DFT results

formula	case	functional	remark	log₁₀ of the forward rate constant kf (s⁻¹) at 200 °C	log₁₀ of the forward rate constant kf (s⁻¹) at 300 °C	log₁₀ of the forward rate constant kf (s⁻¹) at 400 °C
dissociation of adsorbed MoOCl4 into adsorbed MoOCl3 and Cl on B-precovered Mo(110) (23.2 B atoms per nm²)	1.12 nm² cell	harmonic transition-state theory on rev-vdW-DF2	this method missed its lab check on clean surfaces' barriers; an adsorbed state may be short-lived	10.2	10.5	10.8